Simulation summary

Calculations on a Se interstitial defect in Zr8C4O [P-4m2] with DFT-r2SCAN yield a binding energy (BE) of one additional Se atom of 1.57 eV, a relaxation volume of one Se interstitial of 15.0 Å3 and a Se-induced change in net cell magnetic moment (one atom added) of 0.00 μB.

With DFT-r2SCAN, we obtain for interstitial Se in Nb2Be3Si [Fmmm] a binding energy (BE) of one additional Se atom of -3.75 eV, a relaxation volume of one Se interstitial of 21.6 Å3 and a Se-induced change in net cell magnetic moment (one atom added) of 0.00 μB.

With DFT-r2SCAN, we obtain for a Se interstitial defect in TiHf2N3 [I4/mmm] (remark: with the framework broken) a binding energy (BE) of one additional Se atom of -7.26 eV.

Calculations on a Se interstitial defect in Ti2HfN2 [Immm] with DFT-r2SCAN yield a binding energy (BE) of one additional Se atom of -0.25 eV, a relaxation volume of one Se interstitial of 14.1 Å3 and a Se-induced change in net cell magnetic moment (one atom added) of 0.00 μB.

With DFT-r2SCAN, we obtain for a Se interstitial defect in V2NbC2 [R-3m] a binding energy (BE) of one additional Se atom of -3.48 eV, a relaxation volume of one Se interstitial of 17.7 Å3 and a Se-induced change in net cell magnetic moment (one atom added) of 0.00 μB.

With DFT-r2SCAN, we obtain for interstitial Se in Ni2Sn [P63/mmc] (remark: for that concentration alone, with the framework broken) a binding energy (BE) of one additional Se atom of -1.82 eV.

Calculations on interstitial Se in LaMg6Ga2 [P4/mmm] with DFT-r2SCAN yield a binding energy (BE) of one additional Se atom of 1.04 eV, a relaxation volume of one Se interstitial of 29.5 Å3 and a Se-induced change in net cell magnetic moment (one atom added) of 0.00 μB.

Calculations on interstitial Se in YSi3 [I4/mmm] with DFT-r2SCAN (remark: with the framework broken) yield a binding energy (BE) of one additional Se atom of -0.82 eV.